Calculated properties

crystal & symmetry & case & theory & remark & specific surface energy [J/m2] \\
\hline
orthorhombic LaAsS (100) & Pnma, no. 62 & - & r2SCAN & - & 0.5 \\
HfTi3O8 & P21 & (102) surface & r2SCAN & - & 0.9 \\
cubic TaW2Mo (211) & Fm-3m, no. 225 & - & r2SCAN & - & 3.5 \\
La3IrC4 & C2/m & (20-1) surface & r²SCAN+rVV10 & - & 1.3 \\
In2TeO6 & P321 & (11-20) surface & r²SCAN+rVV10 & - & 1.6 \\
tetragonal CuHgBeGaTe4 (102) & I-4, no. 82 & - & r²SCAN+rVV10 & - & 0.4 \\
hexagonal Zn3BN3 (21-30) & P6_3/m, no. 176 & - & r2SCAN & - & 1.1 \\
rock-salt CsBr (100) & - & - & r²SCAN+rVV10 & - & 0.1 \\
Sc2ZrGe3 & Cmcm & (201) surface & r2SCAN & - & 1.3 \\
cubic Fe6Ga2N (110) & Fm-3m, no. 225 & - & r2SCAN & - & 1.7 \\
BaSrScGaSnO3 & P4/nmm & (100) surface & r2SCAN & - & 0.7 \\
α-As4S4 (10-2) & - & - & r²SCAN+rVV10 & - & 0.2 \\
tetragonal Mg2ZnP2 (110) & I-42d, no. 122 & - & r2SCAN & - & 0.7 \\
orthorhombic Sc3Hf4Co4Cu3Sn3Sb4 (170) & Imm2, no. 44 & NSP calculation & r2SCAN & may be polar & 1.8 \\
hexagonal Hf2Al3C4 (0001) & P6_3/mmc, no. 194 & - & r2SCAN & - & 1.7 \\
orthorhombic Ni3B4 (101) & Immm, no. 71 & NSP calculation & PBEsol & - & 1.4 \\